Ni4FeLa [Cmmm] was studied in DFT-r2SCAN, where its calculated band gap equals 0.00 eV.
Within DFT-r2SCAN, Co2La9N9 [I4/mmm] is found to have a calculated band gap of 0.00 eV.
Within DFT-HSE06, HfHgF6 [R-3] is found to have a calculated band gap of 5.66 eV.
RbXeF5 [Cmc21] was studied in DFT-HSE06, where its calculated band gap equals 5.32 eV.
AlPtZr [Pnma] was studied in DFT-r2SCAN, where its calculated band gap equals 0.00 eV.
CsAuHg [Cmcm] was studied in DFT-HSE06, where its calculated band gap equals 0.25 eV.
Pt4Sc4Si7 [I4/mmm] was studied in DFT-r2SCAN, where its calculated band gap equals 0.00 eV.
Within DFT-HSE06, Cr3TeI7 [P3m1] is found to have a calculated band gap of 1.32 eV.